Computed values

* wurtzite GaN [P6_3mc], Li_Ga–As_N pair, charge +1, spin 1/2, about C1 symmetry, nucleus: Ga with 3 N at 1.91 to 1.94 Å and 1 As at 2.46 Å, 2.46 Å from the atom with the most spin: r2SCAN on HSE06 geometries (remark: a lower, rearranged state exists) CQ(⁶⁹Ga) 28.4 MHz, site spin magnetisation (Voronoi-cell integration) 0.047 electrons